Calculated properties

ωB97M-V/C-PCM//B3LYP-D4 predicts that the aqueous-phase reaction of H$_3$PO$_4$ with the cyclic silicon nitride cluster SiF$_2$NH(SiH$_2$NH)$_3$ that breaks the Si–N bond of SiF$_2$-NH (associative attack at 1 molar etchant, with 3 more water molecules included explicitly) (remark: this method missed its lab check; ωB97M-V's Si-N barriers are far below those from measured etch rates) has a Gibbs energy barrier at 25 °C (largest rise from the reactants or any minimum reached first) of 51.7 kJ/mol and a log10 of the Eyring rate per bond in s⁻¹ (25 °C, 1 mol/L of etchant) of 3.7.
r²SCAN-D4/SMD//B3LYP-D4 gives the breaking of the Ge-O bond in a cluster model of GeO$_2$, Ge(OH)$_3$-OGe(OH)$_3$, on reaction with F⁻ in the aqueous phase (6 additional explicit H₂O, etchant at 1 mol L⁻¹, alternative pathway (associative) rather than the lowest found) (remark: this method missed its lab check) a Gibbs energy barrier at 25 °C (largest rise from the reactants or any minimum reached first) of 52.2 kJ/mol.
r²SCAN-D4/SMD//B3LYP-D4 predicts that the H$_3$PO$_4$-assisted hydrolysis of the Si–Si bond in the silicon cluster model Si(SiH$_3$)$_2$F-SiH$_3$ in aqueous solution (associative attack at 1 molar etchant, with 3 more water molecules included explicitly) (remark: this method missed its lab check) has a Gibbs energy barrier at 25 °C (largest rise from the reactants or any minimum reached first) of 107.8 kJ/mol and a log10 of the Eyring rate per bond in s⁻¹ (25 °C, 1 mol/L of etchant) of -6.1.
r²SCAN-D4/SMD//B3LYP-D4 gives Al-N bond breaking by HBr(aq) in AlN modeled as an Al(OH)$_2$(H$_2$O)-NH$_2$ cluster (1 mol dm⁻³ preassociated etchant, 3 further water molecules treated explicitly, direct adduct-free route, not the lowest-lying one located) (remark: this method missed its lab check; the metal has fewer neighbors than in many solids, so may react far more easily than its film; the metal may hold too few waters; ωB97M-V's barriers on metals are below measured ones) a Gibbs energy barrier at 25 °C (largest rise from the reactants or any minimum reached first) of 62.1 kJ/mol.
ωB97M-V/C-PCM//B3LYP-D4 gives Si–N bond cleavage by F⁻ in the silicon nitride cluster model SiF3-NHSi(OH)3 in aqueous solution (with 3 extra explicit water molecules and 1 M etchant, via an associative route) (remark: this method missed its lab check; ωB97M-V's Si-N barriers are far below those from measured etch rates) a Gibbs energy barrier at 25 °C (largest rise from the reactants or any minimum reached first) of 49.4 kJ/mol and a log10 of the Eyring rate per bond in s⁻¹ (25 °C, 1 mol/L of etchant) of 4.1.
LC-ωPBE-D3(BJ)/SMD//B3LYP-D4 gives the reaction in which H$_2$O$_2$ oxidizes the Si-Si bond of the silicon model cluster Si(SiH$_3$)(OH)$_2$-SiH$_3$ in water (1 further explicit water, etchant at 1 mol/L, an alternative to the lowest path found, one-step oxidation) (remark: this method missed its lab check) a Gibbs energy barrier at 25 °C (largest rise from the reactants or any minimum reached first) of 147.2 kJ/mol.
r²SCAN-D4/SMD//B3LYP-D4 gives the Si(OH)$_3$-Ge(SiH$_3$)$_3$ + H$_2$O$_2$ reaction in water (Si–Ge bond oxidation, cluster model of SiGe) (+3 explicit H₂O, c(etchant) = 1 mol/L, stepwise oxidation, alternative to the most favorable path found) (remark: this method missed its lab check; ωB97M-V's barriers for Ge and SiGe are far above those from measured etch rates) a Gibbs energy barrier at 25 °C (largest rise from the reactants or any minimum reached first) of 59.8 kJ/mol.
LC-ωPBE-D3(BJ)/SMD//B3LYP-D4 predicts that the acetic acid-assisted hydrolysis of the Si-N bond of Si(NHSiH$_3$)$_2$F-NHSiH$_3$ (a cluster model of silicon nitride) in aqueous solution (3 additional explicit H₂O, etchant at 1 mol L⁻¹, alternative pathway (associative) rather than the lowest found) (remark: this method missed its lab check; ωB97M-V's Si-N barriers are far below those from measured etch rates) has a Gibbs energy barrier at 25 °C (largest rise from the reactants or any minimum reached first) of 50.7 kJ/mol.
r²SCAN-D4/SMD//B3LYP-D4 gives the aqueous cleavage of the Si-O bond of Si(OH)3-OSO2OH (a cluster model of SiO2 in sulfuric acid) by H2PO4⁻ (associative attack at 1 molar etchant, with 3 more water molecules included explicitly) (remark: this method missed its lab check) a Gibbs energy barrier at 25 °C (largest rise from the reactants or any minimum reached first) of 29.9 kJ/mol and a log10 of the Eyring rate per bond in s⁻¹ (25 °C, 1 mol/L of etchant) of 7.6.
ωB97M-V/C-PCM//B3LYP-D4 gives the aqueous cleavage of the Hf-O bond of Hf(OH)3-OZr(OH)3 (a cluster model of doped or mixed HfO2) by HF with H3O⁺ (3 further explicit waters, etchant at 1 mol/L, its parts already together, a second alternative to the lowest path found, a path on which the metal first binds the new group) (remark: this method missed its lab check; the metal has fewer neighbors than in many solids, so may react far more easily than its film; the metal may hold too few waters; ωB97M-V's barriers on metals are below measured ones; forms with a further bridge, which can be much lower, were left out) a Gibbs energy barrier at 25 °C (largest rise from the reactants or any minimum reached first) of 71.5 kJ/mol.
ωB97M-V/SMD//B3LYP-D4 predicts that neutral Si–N hydrolysis of Si(NH$_2$)$_2$(OH)-NHSiH$_3$ (Si3N4 cluster model) in water (+2 explicit H2O, pure H2O, associative) (remark: this method missed its lab check; ωB97M-V's Si-N barriers are far below those from measured etch rates) has a Gibbs energy barrier at 25 °C (largest rise from the reactants or any minimum reached first) of 64.6 kJ/mol and a log10 of the Eyring rate per bond in s⁻¹ (25 °C, in pure water) of 1.5.
PBE0-D3(BJ)/SMD//B3LYP-D4 gives H$_3$PO$_4$-assisted hydrolysis of the Ge–Si bond in the SiGe cluster model GeH$_2$(OH)-SiH$_3$ in aqueous solution (1 M etchant, +3 explicit H2O, direct reaction, no adduct formed) (remark: this method missed its lab check; ωB97M-V's barriers for Ge and SiGe are far above those from measured etch rates) a Gibbs energy barrier at 25 °C (largest rise from the reactants or any minimum reached first) of 161.9 kJ/mol and a log10 of the Eyring rate per bond in s⁻¹ (25 °C, 1 mol/L of etchant) of -15.6.
ωB97M-V/SMD//B3LYP-D4 gives Zr–N bond cleavage in ZrF$_3$-NH$_2$ (a cluster model of an oxidized zirconium nitride surface) by OH⁻ in aqueous solution (hydrolysis reaction, 3 additional explicit waters, etchant concentration 1 mol/L) (remark: this method missed its lab check; the metal has fewer neighbors than in many solids, so may react far more easily than its film; the metal may hold too few waters; ωB97M-V's barriers on metals are below measured ones) a Gibbs energy barrier at 25 °C (largest rise from the reactants or any minimum reached first) of 47.7 kJ/mol and a log10 of the Eyring rate per bond in s⁻¹ (25 °C, 1 mol/L of etchant) of 4.4.
ωB97M-V/SMD//B3LYP-D4 gives the aqueous oxidation of the Si-Si bond of SiH(SiH3)(OH)-SiH3 (a cluster model of silicon) by H2O2 with HF (3 further explicit waters, etchant at 1 mol/L, its parts already together, an alternative to the lowest path found, multistep oxidation) (remark: this method missed its lab check) a Gibbs energy barrier at 25 °C (largest rise from the reactants or any minimum reached first) of 109.7 kJ/mol.
ωB97M-V/SMD//B3LYP-D4 gives the aqueous cleavage of the Si-O bond of Si(OSi(OH)3)(OH)2-OSi(OH)3 (a cluster model of SiO2) by water (helped by H3PO4) (3 further explicit waters, etchant at 1 mol/L, an alternative to the lowest path found, associative path) (remark: this method missed its lab check) a Gibbs energy barrier at 25 °C (largest rise from the reactants or any minimum reached first) of 81.6 kJ/mol.
ωB97M-V/SMD//B3LYP-D4 predicts that the aqueous cleavage of the Al-O bond of Al(OH)2(H2O)-OAl(OH)2(H2O) (a cluster model of Al2O3) by H2PO4⁻ (3 further explicit waters, etchant at 1 mol/L, a path on which the metal first binds the new group) (remark: this method missed its lab check; the metal has fewer neighbors than in many solids, so may react far more easily than its film; the metal may hold too few waters; ωB97M-V's barriers on metals are below measured ones; forms with a further bridge, which can be much lower, were left out) has a Gibbs energy barrier at 25 °C (largest rise from the reactants or any minimum reached first) of 33.6 kJ/mol and a log10 of the Eyring rate per bond in s⁻¹ (25 °C, 1 mol/L of etchant) of 6.9.
LC-ωPBE-D3(BJ)/SMD//B3LYP-D4 predicts that the cleavage of the Nb–O bond by H3PO4 in water for the NbO(OH)2-ONbO(OH)2 cluster model of Nb2O5 (alternative path (not the lowest found) with the incoming ligand adding to the metal first, 3 extra explicit waters, 1 M etchant) (remark: this method missed its lab check; rough, as a constrained structure stands in for a saddle; the metal has fewer neighbors than in many solids, so may react far more easily than its film; the metal may hold too few waters; ωB97M-V's barriers on metals are below measured ones; forms with a further bridge, which can be much lower, were left out) has a Gibbs energy barrier at 25 °C (largest rise from the reactants or any minimum reached first) of 42.5 kJ/mol.
r²SCAN-D4/SMD//B3LYP-D4 gives the aqueous cleavage of the Si-N bond of Si(NH2)2(OH)-NH2 (a cluster model of silicon nitride) by H2PO4⁻ (3 further explicit waters, etchant at 1 mol/L, associative path) (remark: this method missed its lab check; ωB97M-V's Si-N barriers are far below those from measured etch rates) a Gibbs energy barrier at 25 °C (largest rise from the reactants or any minimum reached first) of 21.5 kJ/mol and a log10 of the Eyring rate per bond in s⁻¹ (25 °C, 1 mol/L of etchant) of 9.0.
DLPNO-CCSD(T)/CBS//B3LYP-D4 plus ωB97M-V/SMD solvation gives the Si-N bond-breaking reaction in wet etching of silicon nitride by aqueous F⁻ (cluster model SiF$_3$-N(SiH$_3$)$_2$) (no extra explicit H2O, [etchant] = 1 M, associative mechanism) (remark: this method missed its lab check; rough, as its top isn't a saddle; with so few waters the barrier may be far off; ωB97M-V's Si-N barriers are far below those from measured etch rates) a Gibbs energy barrier at 25 °C (largest rise from the reactants or any minimum reached first) of 156.0 kJ/mol and a log10 of the Eyring rate per bond in s⁻¹ (25 °C, 1 mol/L of etchant) of -14.5.
LC-ωPBE-D3(BJ)/SMD//B3LYP-D4 predicts that the aqueous cleavage of the Al-O bond of Al(OH)2(H2O)-OAl(OH)2(H2O) (a cluster model of Al2O3) by HBr (3 further explicit waters, etchant at 1 mol/L, its parts already together, direct path with no adduct) (remark: this method missed its lab check; the metal has fewer neighbors than in many solids, so may react far more easily than its film; the metal may hold too few waters; ωB97M-V's barriers on metals are below measured ones; forms with a further bridge, which can be much lower, were left out) has a Gibbs energy barrier at 25 °C (largest rise from the reactants or any minimum reached first) of 60.9 kJ/mol and a log10 of the Eyring rate per bond in s⁻¹ (25 °C, 1 mol/L of preassociated etchant) of 2.1.
PBE0-D3(BJ)/SMD//B3LYP-D4 predicts that the aqueous cleavage of the Cd-S bond of Cd(OH)(H2O)2-SH (a cluster model of CdS) by acid hydrolysis with H3O⁺ (3 further explicit waters, etchant at 1 mol/L, hydrolysis) (remark: this method missed its lab check; the metal has fewer neighbors than in many solids, so may react far more easily than its film; the metal may hold too few waters; ωB97M-V's barriers on metals are below measured ones) has a Gibbs energy barrier at 25 °C (largest rise from the reactants or any minimum reached first) of 56.8 kJ/mol and a log10 of the Eyring rate per bond in s⁻¹ (25 °C, 1 mol/L of etchant) of 2.8.
ωB97M-V/C-PCM//B3LYP-D4 gives HF-induced splitting of InF$_2$(H$_2$O)-NHIn(OH)$_2$(H$_2$O) (InN model cluster) at its In–N bond with H$_3$O⁺ as co-reactant under aqueous conditions (reactants plus 3 explicit H2O, preformed etchant complex conc. 1 M, incoming group attaches to the metal first) (remark: this method missed its lab check; the metal has fewer neighbors than in many solids, so may react far more easily than its film; the metal may hold too few waters; ωB97M-V's barriers on metals are below measured ones; forms with a further bridge, which can be much lower, were left out) a Gibbs energy barrier at 25 °C (largest rise from the reactants or any minimum reached first) of 88.0 kJ/mol and a log10 of the Eyring rate per bond in s⁻¹ (25 °C, 1 mol/L of preassociated etchant) of -2.6.
ωB97M-V/C-PCM//B3LYP-D4 gives the aqueous reaction of water with the V$_2$O$_5$ model cluster VO(OH)$_2$-OVO(OH)$_2$ that breaks the V–O bond (model with 3 extra explicit waters, bond hydrolysis in pure water) (remark: this method missed its lab check; the metal has fewer neighbors than in many solids, so may react far more easily than its film; the metal may hold too few waters; ωB97M-V's barriers on metals are below measured ones; forms with a further bridge, which can be much lower, were left out) a Gibbs energy barrier at 25 °C (largest rise from the reactants or any minimum reached first) of 50.4 kJ/mol and a log10 of the Eyring rate per bond in s⁻¹ (25 °C, in pure water) of 4.0.
ωB97M-V/C-PCM//B3LYP-D4 gives the aqueous oxidation of the Si-Sb bond of Si(OH)3-SbH2 (a cluster model of antimony-doped silicon) by peracetic acid (3 further explicit waters, etchant at 1 mol/L, a third alternative to the lowest path found, multistep oxidation) (remark: this method missed its lab check; rough, as a constrained structure stands in for a saddle) a Gibbs energy barrier at 25 °C (largest rise from the reactants or any minimum reached first) of 92.6 kJ/mol.